Computed values

ScGaN2 (P3m1) / DFT-PBEsol (remark: doubtful) / linear birefringence (e-ray index minus o-ray index): -0.038
Ba2MgSeO6 (Fm-3m, no. 225) / DFT-PBEsol / linear birefringence (e-ray index minus o-ray index): 0.000 / strong-absorption onset (α = 10 μm⁻¹): 5.488 eV
LiScRhSb (F-43m) / HLE16 / linear birefringence (e-ray index minus o-ray index): 0.000
half-Heusler TiNiGe (F-43m) / HLE16 / linear birefringence (e-ray index minus o-ray index): 0.000